Computed values

* Ga-vacancy defect near the interface of a pseudomorphically strained Al<sub>0.5</sub>Ga<sub>0.5</sub>N epilayer on GaN(0001), 1.0 Å into the GaN from interface 1, the Ga face, (0001), of GaN against Al0.5Ga0.5N, at a site bonded to 4 N: HSE06 (remark: one site in one model) net spin moment of the cell at charge -2 1 Bohr magnetons, shortest N-N distance across the vacancy in charge state -2 3.45 angstrom, highest Hirshfeld atomic spin density, on N, q = -2 0.74 Bohr magnetons
* Ga<sub>2</sub>O<sub>3</sub> in the amorphous state, O atom (bonded to 3 Ga; 3.35 Å from the defect) at an O vacancy (charge 0; the missing O was bonded to 3 Ga; nearest metals Ga at 1.4 Å, Ga at 1.5 Å, Ga at 2.8 Å, Ga at 3.2 Å and Ga at 3.3 Å): r2SCAN (remark: not checked against measurements; a learned potential made the glass; with the core hole its sign may differ) initial-state ΔBE(O 1s) vs. the O mean in the defect-free film 0.51 eV, ΔE<sub>B</sub>(O 1s, initial state) with respect to the same site in the defect-free cell 0.01 eV